Calculated properties

compound  space group  functional  remark  result
SnGa<sub>2</sub>MgN<sub>4</sub>  I-42m  hybrid DFT (HSE06)  -  calculated least direct gap 2.44 eV
P21/c As2Se3(010) on P21/c HfO2(10-1), fit 2  -  r²SCAN+rVV10  -  work of separation 0.416 J/m²; shortest distance across 2.49 Å; interface dipole -0.265 eV
monolayer zirconium triselenide on a dicalcium nitride electrode  -  r²SCAN+rVV10  the sheet didn't stay whole  unrelaxed work of separation 2.61 J/m²; spacing 2.53 Å; work function of the contact 3.57 eV; change of vacuum level on adding the sheet 1.63 eV
monolayer WSSe (Se side down) on a ruthenium aluminide (110) electrode  -  r²SCAN+rVV10  -  unrelaxed work of separation 1.07 J/m²; spacing 2.58 Å; work function of the contact 4.84 eV; change of vacuum level on adding the sheet 0.116 eV